Hg3AsS4Cl [P63mc], electrons / HSE06+SOC / absolute Seebeck coefficient S(T = 900 K) at doping level N = 1e+18 cm⁻³ -558 μV/K / absolute Seebeck coefficient S(T = 900 K) at doping level N = 1e+19 cm⁻³ -360 μV/K / absolute Seebeck coefficient S(T = 900 K) at doping level N = 1e+20 cm⁻³ -171 μV/K
wurtz-kesterite Li2ZnSnSe4, conduction electrons / HSE06+SOC / absolute Seebeck coefficient S(T = 900 K) at doping level N = 1e+18 cm⁻³ -610 μV/K / absolute Seebeck coefficient S(T = 900 K) at doping level N = 1e+19 cm⁻³ -416 μV/K / absolute Seebeck coefficient S(T = 900 K) at doping level N = 1e+20 cm⁻³ -246 μV/K / absolute Seebeck coefficient S(T = 900 K) at doping level N = 1e+21 cm⁻³ -113 μV/K
tetragonal Mg2HgCdS4 [I-42m, no. 121], holes in the valence band / HSE06+SOC / absolute Seebeck coefficient S(T = 900 K) at doping level N = 1e+18 cm⁻³ 766 μV/K / absolute Seebeck coefficient S(T = 900 K) at doping level N = 1e+19 cm⁻³ 568 μV/K / absolute Seebeck coefficient S(T = 900 K) at doping level N = 1e+20 cm⁻³ 372 μV/K / absolute Seebeck coefficient S(T = 900 K) at doping level N = 1e+21 cm⁻³ 189 μV/K
cubic ZrSnF6 [Fm-3m, no. 225], holes in the valence band / r2SCAN+SOC / absolute Seebeck coefficient S(T = 900 K) at doping level N = 1e+18 cm⁻³ 729 μV/K / absolute Seebeck coefficient S(T = 900 K) at doping level N = 1e+19 cm⁻³ 531 μV/K / absolute Seebeck coefficient S(T = 900 K) at doping level N = 1e+20 cm⁻³ 334 μV/K / absolute Seebeck coefficient S(T = 900 K) at doping level N = 1e+21 cm⁻³ 149 μV/K